{"compound": "amorphous Al2O3 film with TaN(001) top and bottom electrodes and 4.8 × 10¹⁴ cm⁻² of extra oxygen", "system": "Al atom (bonded to 5 O at 1.75 to 1.99 Å; bonded to the added O; 3.8 Å into the amorphous Al2O3 from the electrode's outer plane) at interstitial O (2.0 Å into the amorphous Al2O3 from the electrode's outer plane) in a stack", "method": "PBEsol ΔSCF on r2SCAN geometries", "remark": "atoms' shifts narrowly missed their lab check; one small model of the interface; the stack has a lower, rebuilt form; includes a wider rearrangement of the stack; atoms move off their sites; the oxide's binding energies are probably too high", "Al 2p XPS peak position in binding energy (E_F = 0, calibrated to one measured peak) [eV]": 74.67}